Computed values

According to HSE06, Hf1 In3 Ir3 Mg3 Zr2 (space group Imm2, #44) has an average distance d_avg from Hf to the 8 nearest atoms of 2.837 Å.